Relaxed structures from a DFT study of Cd on B's site at the As core of the 90° Shockley partial in BAs (F-43m)

They can include metastable forms and reference structures, such as a clean host or a free molecule. Learned potentials proposed many of the starting structures, and made any amorphous part.

The defect in the dipole's cell (As288B287Cd, charge -3), relaxed in r2SCAN:
576
Lattice="16.5858 -16.6472 0.0114 18.557 16.6472 -0.0169 0 0 13.5337" pbc="T T T"
As 17.348 -14.205 0.033
B 19.253 -13.493 0.03
As 13.304 -11.444 0.022
As 19.161 -11.421 0.02
B 15.251 -10.735 0.023
B 21.075 -10.7 0.014
As 9.286 -8.68 0.014
As 15.211 -8.654 0.017
As 21.044 -8.647 0.01
B 17.166 -7.963 0.016
As 17.182 -5.888 0.016
As 22.989 -5.914 0.003
B 24.934 -5.26 0.014
B 7.256 -5.163 0.013
B 13.262 -5.174 0.011
B 19.144 -5.2 0.012
As 24.968 -3.212 0.021
As 30.656 -3.23 0
As 7.19 -3.073 0.007
As 13.338 -3.087 0.014
As 19.225 -3.127 0.014
B 3.219 -2.425 0.031
B 15.349 -2.416 0.016
B 21.197 -2.448 0.004
As 32.386 -0.38 0.008
As 15.563 -0.341 0.033
B 17.546 0.347 0.021
As 17.763 2.422 0.026
As 30.085 2.372 0.044
As 6.495 2.491 0.009
As 12.056 2.555 0.026
B 25.883 2.992 0.036
B 19.737 3.111 0.031
B 31.999 3.125 0.038
B 13.99 3.18 0.011
As 14.072 5.23 0.007
As 19.882 5.189 0.011
B 27.854 5.843 -0.001
B 16.016 5.906 0.007
B 21.875 5.868 0.003
As 16.051 7.966 0.006
As 21.905 7.961 0.008
B 12.195 8.635 0.002
B 17.994 8.661 0.005
B 23.866 8.688 0.021
As 12.189 10.669 0.01
As 17.977 10.731 0.005
As 23.852 10.77 0.013
B 14.112 11.371 -0.003
B 19.916 11.433 0.006
As 19.843 13.509 0.009
B 15.956 14.175 0.001
B 26.918 -2.618 0.077
As 3.006 -0.335 0.079
B 1.018 0.355 0.053
B 6.745 0.397 0.081
As 27.241 -0.635 0.321
B 11.597 0.572 0.301
B 9.946 0.569 0.995
As 9.323 2.544 1.527
As 10.301 -3.006 1.592
As 29.492 -0.56 1.585
B 7.365 5.971 1.644
As 14.449 -14.217 1.731
B 16.363 -13.5 1.729
As 16.249 -11.428 1.714
As 22.045 -11.394 1.695
B 12.267 -10.785 1.709
B 18.182 -10.727 1.711
As 12.242 -8.673 1.7
As 18.143 -8.656 1.706
As 23.934 -8.646 1.679
B 8.293 -7.964 1.706
B 14.215 -7.968 1.709
B 20.083 -7.958 1.703
B 25.875 -8 1.693
As 25.874 -5.973 1.701
As 14.231 -5.874 1.709
As 20.1 -5.894 1.703
As 8.29 -5.838 1.697
B 27.815 -5.345 1.728
B 16.213 -5.193 1.709
B 22.048 -5.213 1.697
B 10.28 -5.124 1.651
As 4.243 -3.096 1.726
As 16.294 -3.113 1.713
As 22.121 -3.145 1.7
B 29.713 -2.59 1.697
B 24.077 -2.487 1.71
B 6.2 -2.361 1.734
B 12.381 -2.353 1.686
B 18.284 -2.427 1.707
As 18.485 -0.355 1.707
As 24.257 -0.403 1.689
B 20.497 0.333 1.692
B 33.256 0.341 1.71
B 14.681 0.365 1.731
As 14.882 2.442 1.708
As 20.74 2.404 1.695
As 3.652 2.457 1.713
B 28.901 2.974 1.704
B 16.839 3.127 1.711
B 22.79 3.06 1.689
B 5.525 3.198 1.692
B 11.171 3.31 1.685
As 28.842 5.112 1.692
As 16.958 5.199 1.701
As 22.865 5.155 1.69
As 11.202 5.312 1.691
B 24.871 5.826 1.693
B 13.14 5.937 1.695
B 18.923 5.892 1.7
As 13.159 7.971 1.698
As 18.963 7.968 1.699
As 24.878 7.954 1.694
B 15.09 8.658 1.698
B 20.923 8.661 1.698
As 15.074 10.712 1.7
As 20.91 10.747 1.7
B 16.996 11.419 1.697
B 22.861 11.469 1.703
As 16.924 13.486 1.698
B 18.836 14.199 1.7
As 18.635 16.291 1.713
As 27.821 -3.332 1.76
As 12.72 -0.282 1.771
B 26.236 0.275 1.809
B 3.977 0.379 1.78
As 26.748 2.311 1.762
As 6.04 -0.262 1.875
As 9.84 -0.236 3.03
B 9.401 -2.297 3.293
B 8.35 3.281 3.251
As 8.332 5.302 3.313
As 17.356 -14.203 3.415
B 19.259 -13.489 3.414
As 13.292 -11.454 3.4
As 19.16 -11.423 3.402
B 15.244 -10.744 3.402
B 21.077 -10.716 3.394
As 9.282 -8.687 3.396
As 15.207 -8.661 3.398
As 21.042 -8.66 3.392
B 11.252 -7.956 3.387
B 17.164 -7.967 3.397
B 22.972 -7.975 3.377
As 17.183 -5.891 3.396
As 22.976 -5.933 3.387
As 11.257 -5.836 3.37
B 24.915 -5.3 3.387
B 13.25 -5.16 3.4
B 19.143 -5.2 3.394
B 7.309 -5.11 3.399
As 24.946 -3.272 3.397
As 30.638 -3.205 3.418
As 13.306 -3.064 3.409
As 19.229 -3.127 3.395
As 7.297 -2.973 3.395
B 26.863 -2.611 3.43
B 3.197 -2.425 3.407
B 15.334 -2.408 3.407
B 21.195 -2.443 3.393
As 21.396 -0.37 3.403
As 32.295 -0.38 3.371
As 2.977 -0.336 3.426
As 15.542 -0.334 3.442
B 17.548 0.349 3.412
B 23.384 0.283 3.417
B 30.27 0.292 3.366
B 1.004 0.356 3.41
B 11.78 0.397 3.444
As 17.785 2.423 3.394
As 23.728 2.35 3.419
As 29.989 2.371 3.384
As 12.015 2.484 3.373
As 6.473 2.56 3.398
B 25.827 3.001 3.441
B 13.959 3.145 3.392
B 19.783 3.11 3.387
B 31.947 3.111 3.385
As 25.848 5.12 3.412
As 14.058 5.211 3.388
As 19.893 5.19 3.386
B 27.847 5.832 3.39
B 16.006 5.895 3.39
B 21.884 5.87 3.385
B 10.25 5.971 3.375
As 10.252 7.993 3.384
As 16.044 7.959 3.39
As 21.916 7.965 3.385
B 12.198 8.633 3.394
B 17.987 8.658 3.39
B 23.893 8.671 3.385
As 12.191 10.66 3.406
As 17.97 10.729 3.39
As 23.886 10.786 3.383
B 14.102 11.386 3.398
B 19.907 11.429 3.389
As 19.83 13.504 3.39
B 15.941 14.181 3.388
As 26.648 -0.597 3.578
B 6.928 0.566 3.699
B 8.57 0.561 4.406
As 9.187 2.526 4.929
As 10.289 -3.006 5.042
B 7.372 5.957 5.03
As 14.421 -14.221 5.095
B 16.346 -13.509 5.097
As 16.241 -11.434 5.096
As 22.041 -11.388 5.094
B 12.286 -10.755 5.09
B 18.175 -10.735 5.094
As 12.254 -8.659 5.08
As 18.136 -8.664 5.09
As 23.936 -8.652 5.064
B 8.29 -7.971 5.089
B 14.222 -7.961 5.087
B 20.074 -7.97 5.084
B 25.873 -7.988 5.082
As 25.868 -5.961 5.088
As 14.237 -5.874 5.085
As 20.087 -5.909 5.085
As 8.289 -5.847 5.085
B 27.808 -5.312 5.098
B 16.216 -5.194 5.087
B 22.029 -5.236 5.08
B 10.273 -5.126 5.067
As 27.79 -3.286 5.11
As 22.09 -3.182 5.085
As 4.223 -3.115 5.085
As 16.3 -3.118 5.088
B 24.032 -2.571 5.091
B 29.65 -2.501 5.098
B 6.159 -2.365 5.085
B 18.285 -2.428 5.085
B 12.332 -2.348 5.122
As 24.297 -0.551 5.111
As 18.479 -0.353 5.089
As 29.461 -0.412 5.105
B 20.452 0.339 5.079
B 27.522 0.291 5.146
B 33.222 0.339 5.084
B 3.853 0.374 5.128
B 14.563 0.371 5.145
As 26.984 2.336 5.071
As 14.867 2.44 5.087
As 20.717 2.411 5.084
As 3.647 2.462 5.095
B 16.834 3.121 5.077
B 22.747 3.083 5.089
B 28.967 3.075 5.089
B 5.528 3.216 5.095
B 11.123 3.181 5.061
As 11.174 5.24 5.063
As 16.956 5.196 5.08
As 22.851 5.169 5.085
As 28.883 5.163 5.08
B 24.854 5.849 5.091
B 13.118 5.904 5.081
B 18.923 5.887 5.077
As 13.146 7.953 5.085
As 18.962 7.964 5.077
As 24.871 7.962 5.08
B 15.082 8.647 5.082
B 20.922 8.655 5.077
As 15.068 10.705 5.086
As 20.905 10.739 5.076
B 16.99 11.422 5.081
B 22.854 11.455 5.07
As 16.919 13.495 5.084
B 18.836 14.201 5.082
As 18.632 16.293 5.082
As 5.802 -0.284 5.177
As 12.487 -0.258 5.242
As 8.677 -0.263 6.408
B 9.135 -2.325 6.666
As 26.603 -0.626 6.72
B 23.329 0.279 6.743
B 25.858 2.97 6.72
B 8.347 3.261 6.663
As 8.323 5.288 6.718
As 17.341 -14.206 6.796
B 19.249 -13.496 6.795
As 13.296 -11.447 6.785
As 19.156 -11.426 6.787
B 15.244 -10.738 6.788
B 21.07 -10.707 6.78
As 9.283 -8.686 6.782
As 15.207 -8.657 6.782
As 21.036 -8.658 6.777
B 11.256 -7.966 6.769
B 17.162 -7.966 6.782
B 22.967 -7.978 6.76
As 11.27 -5.857 6.752
As 17.177 -5.891 6.782
As 22.97 -5.94 6.77
B 24.907 -5.309 6.787
B 7.256 -5.164 6.775
B 13.261 -5.176 6.776
B 19.137 -5.204 6.778
As 24.93 -3.288 6.787
As 30.624 -3.19 6.788
As 7.191 -3.074 6.771
As 13.336 -3.089 6.777
As 19.215 -3.131 6.78
B 26.841 -2.627 6.785
B 3.216 -2.426 6.794
B 15.347 -2.417 6.777
B 21.178 -2.448 6.774
As 21.353 -0.372 6.767
As 32.317 -0.373 6.785
As 2.998 -0.335 6.838
As 15.557 -0.342 6.788
B 17.535 0.346 6.77
B 30.352 0.288 6.811
B 1.002 0.354 6.81
B 6.746 0.396 6.847
As 23.714 2.34 6.764
As 17.758 2.421 6.765
As 30.047 2.368 6.771
As 6.496 2.491 6.777
As 12.057 2.556 6.792
B 19.73 3.113 6.755
B 31.969 3.122 6.765
B 13.991 3.179 6.776
As 25.851 5.112 6.771
As 14.073 5.229 6.774
As 19.88 5.189 6.77
B 27.844 5.834 6.769
B 16.016 5.905 6.772
B 21.872 5.87 6.778
B 10.249 5.952 6.752
As 10.252 7.983 6.758
As 16.051 7.966 6.772
As 21.904 7.961 6.77
B 12.19 8.648 6.775
B 17.993 8.662 6.77
B 23.867 8.685 6.758
As 12.178 10.689 6.785
As 17.975 10.734 6.771
As 23.853 10.768 6.759
B 14.097 11.399 6.769
B 19.914 11.434 6.77
As 19.84 13.51 6.773
B 15.934 14.188 6.772
B 11.598 0.573 7.066
B 9.948 0.569 7.762
As 26.939 2.189 8.268
As 9.326 2.544 8.295
As 23.933 -8.647 8.446
B 10.283 -5.118 8.416
As 10.303 -3.002 8.357
As 20.661 2.407 8.433
B 28.941 2.952 8.43
B 22.666 3.056 8.436
B 7.365 5.97 8.411
As 24.861 7.991 8.435
As 14.426 -14.218 8.481
B 16.347 -13.503 8.486
As 16.243 -11.43 8.479
As 22.044 -11.395 8.462
B 12.26 -10.786 8.475
B 18.176 -10.731 8.477
As 12.242 -8.671 8.468
As 18.138 -8.661 8.473
B 8.294 -7.953 8.471
B 14.214 -7.969 8.475
B 20.077 -7.965 8.469
B 25.877 -8.002 8.463
As 25.874 -5.976 8.469
As 14.228 -5.875 8.475
As 20.089 -5.902 8.47
As 8.292 -5.832 8.461
B 27.795 -5.281 8.491
B 16.207 -5.196 8.474
B 22.036 -5.226 8.463
As 22.098 -3.16 8.466
As 27.787 -3.235 8.501
As 4.244 -3.099 8.487
As 16.284 -3.117 8.478
B 24.05 -2.502 8.468
B 29.688 -2.505 8.483
B 6.201 -2.362 8.498
B 12.383 -2.351 8.451
B 18.266 -2.433 8.472
As 29.38 -0.465 8.488
As 18.434 -0.356 8.472
As 24.171 -0.408 8.463
As 12.722 -0.281 8.536
B 26.228 0.233 8.515
B 20.406 0.328 8.454
B 33.249 0.342 8.468
B 3.973 0.377 8.541
B 14.684 0.365 8.495
As 14.887 2.441 8.47
As 3.648 2.456 8.479
B 16.845 3.125 8.468
B 5.522 3.197 8.459
B 11.175 3.31 8.453
As 28.835 5.108 8.464
As 16.959 5.197 8.464
As 22.851 5.158 8.469
As 11.203 5.313 8.459
B 13.14 5.941 8.463
B 18.922 5.89 8.464
B 24.854 5.899 8.451
As 13.158 7.978 8.465
As 18.964 7.967 8.463
B 15.09 8.663 8.462
B 20.924 8.664 8.462
As 15.071 10.719 8.462
As 20.91 10.747 8.463
B 16.994 11.424 8.462
B 22.863 11.463 8.461
As 16.92 13.492 8.46
B 18.833 14.201 8.462
As 18.627 16.293 8.469
As 6.038 -0.263 8.638
As 9.843 -0.235 9.797
B 8.35 3.282 10.018
B 22.971 -7.976 10.144
As 11.269 -5.817 10.137
B 9.403 -2.295 10.059
As 21.277 -0.426 10.148
B 23.191 0.212 10.132
B 30.383 0.284 10.12
As 12.02 2.484 10.14
As 8.333 5.303 10.081
B 10.252 5.973 10.144
As 23.884 10.792 10.15
As 17.346 -14.204 10.177
B 19.251 -13.49 10.178
As 13.292 -11.453 10.167
As 19.158 -11.424 10.168
B 15.242 -10.743 10.169
B 21.075 -10.717 10.161
As 15.205 -8.663 10.165
As 21.041 -8.662 10.159
As 9.314 -8.643 10.163
B 17.159 -7.972 10.164
B 11.269 -7.921 10.154
As 17.173 -5.9 10.164
As 22.974 -5.937 10.152
B 24.915 -5.306 10.152
B 19.128 -5.215 10.162
B 7.309 -5.106 10.165
B 13.257 -5.149 10.168
As 24.933 -3.283 10.154
As 19.199 -3.151 10.162
As 30.643 -3.199 10.162
As 13.309 -3.058 10.178
As 7.297 -2.97 10.162
B 26.834 -2.582 10.226
B 21.147 -2.48 10.157
B 3.2 -2.429 10.171
B 15.333 -2.406 10.176
As 32.349 -0.371 10.161
As 2.978 -0.338 10.187
As 15.535 -0.333 10.216
B 17.531 0.349 10.189
B 1.007 0.355 10.168
B 11.784 0.397 10.212
As 23.393 2.237 10.162
As 17.772 2.423 10.165
As 30.015 2.356 10.154
As 6.472 2.56 10.165
B 13.967 3.143 10.159
B 19.757 3.113 10.158
B 31.95 3.115 10.151
As 14.061 5.21 10.153
As 19.885 5.193 10.156
As 25.859 5.378 10.172
B 16.009 5.892 10.156
B 21.872 5.879 10.152
B 27.87 5.908 10.155
As 10.254 7.997 10.152
As 16.046 7.957 10.153
As 21.912 7.972 10.152
B 12.194 8.652 10.155
B 17.99 8.656 10.155
B 23.888 8.685 10.152
As 12.186 10.69 10.16
As 17.973 10.728 10.152
B 14.107 11.394 10.158
B 19.91 11.429 10.153
As 19.832 13.504 10.152
B 15.949 14.186 10.154
Cd 25.742 2.918 10.278
As 26.614 -0.568 10.448
B 6.927 0.565 10.465
B 8.57 0.561 11.172
As 24.258 -0.545 11.697
As 9.188 2.525 11.696
As 12.259 -8.652 11.847
As 23.939 -8.647 11.831
B 22.032 -5.237 11.845
B 10.277 -5.119 11.835
As 22.087 -3.186 11.845
As 10.29 -3.002 11.811
B 24.031 -2.561 11.836
As 29.574 -0.434 11.834
B 33.283 0.341 11.85
B 11.125 3.18 11.828
As 11.175 5.239 11.829
As 22.847 5.17 11.839
As 28.89 5.167 11.847
B 13.119 5.904 11.843
B 18.922 5.886 11.849
B 7.373 5.96 11.798
As 13.147 7.954 11.843
As 18.963 7.963 11.847
B 15.086 8.642 11.844
B 20.922 8.657 11.846
As 15.075 10.696 11.841
As 20.905 10.739 11.845
B 16.997 11.417 11.845
B 22.855 11.451 11.844
As 16.932 13.488 11.843
B 18.846 14.2 11.849
As 14.425 -14.222 11.87
B 16.347 -13.506 11.87
As 16.243 -11.432 11.863
As 22.042 -11.385 11.86
B 12.29 -10.751 11.858
B 18.176 -10.733 11.861
As 18.137 -8.663 11.857
B 8.293 -7.955 11.858
B 14.225 -7.959 11.856
B 20.076 -7.969 11.852
B 25.876 -7.981 11.85
As 14.238 -5.872 11.854
As 20.087 -5.909 11.852
As 25.876 -5.95 11.855
As 8.291 -5.837 11.855
B 27.815 -5.3 11.868
B 16.215 -5.194 11.856
As 27.809 -3.27 11.886
As 4.224 -3.117 11.856
As 16.297 -3.118 11.859
B 29.69 -2.52 11.856
B 6.159 -2.366 11.853
B 18.279 -2.432 11.857
B 12.334 -2.345 11.891
As 18.468 -0.356 11.871
As 5.802 -0.284 11.943
B 20.438 0.332 11.855
B 3.852 0.374 11.894
B 14.565 0.372 11.921
As 14.872 2.441 11.862
As 20.662 2.413 11.883
As 3.645 2.463 11.86
B 16.841 3.121 11.857
B 22.651 3.073 11.866
B 29.06 3.071 11.908
B 5.526 3.217 11.861
As 16.957 5.197 11.851
B 24.845 5.928 11.865
As 24.857 8.007 11.874
As 18.666 16.295 11.856
As 12.489 -0.257 12.014
B 27.636 0.22 12.06
As 27.212 2.22 12.11
As 8.675 -0.263 13.175
B 9.134 -2.324 13.435
B 8.347 3.261 13.429
B 11.26 -7.962 13.536
B 22.979 -7.961 13.527
As 11.272 -5.855 13.52
As 21.421 -0.378 13.508
B 23.458 0.292 13.476
B 30.445 0.285 13.525
As 23.751 2.357 13.493
As 25.865 5.125 13.516
As 8.323 5.288 13.484
B 10.249 5.951 13.517
As 10.252 7.982 13.523
